compound; symmetry; case; functional; calculated bandgap [eV]; measured
HfNb3O8; Immm, No. 71; -; DFT-PBE; 0.00; -
MnFe2Pd4Ni5; Pmm2, No. 25; +1.2% biaxial strain in the (100) plane; DFT-PBEsol; 0.00; -
ordered In0.5Ga0.5S0.25Se0.75; P3m1, No. 156; -1% biaxial strain in the (0001) plane; optB88-vdW; 0.55; -
GeS; -; isolated sheet, -0.75% uniaxial strain along a shortest lattice vector; WC; 1.68; -
cubic CdSe; F-43m, No. 216; -; GW (G0W0@PBE); 1.11; band gap = 1.7 eV (zincblende, 300 K)
SrBiNO2; I4/mcm; -; PW91; 0.00; -
1T-HfSe2; P-3m1, No. 164; -; PBE+D3(BJ); 0.27; band gap = 1.1 eV
orthorhombic BaPbO3; -; -; DFT-r2SCAN; 0.30; -
Bi2ScAlO6; P4/mmm, No. 123; at 8 GPa; DFT-HSE06; 2.07; -
Sc2Ge3Te6; R3m, No. 160; +2% biaxial strain in the (0001) plane, other dimensions held; rev-vdW-DF2; 0.00; -
MoO2Br2; -; sheet, +1% biaxial strain in its plane; optB88-vdW; 0.99; -
Zr2WTiSi4; Pm; -; RPBE; 0.00; -
AgPO3; R3m, No. 160; -; DFT-r2SCAN; 1.73; -
ZnSnO2; Imma; -; rev-vdW-DF2; 1.44; -
MgInAlO4; R3m, No. 160; +2% uniaxial strain along [1-100]; DFT-PBE; 2.43; -
ordered AlP0.25As0.5Sb0.25; R3m, No. 160; -0.5% uniaxial strain along [0001]; PBE+D3(BJ); 0.51; -